According to r2SCAN+rVV10//rev-vdW-DF2, CH₃C(O)₂CHC(O)O* + O* → CH₃C(O)₂CC(O)O* + OH* on Rh(100) (remark: not checked against measurements) has a Δ_rE for separately adsorbed species of 0.12 eV.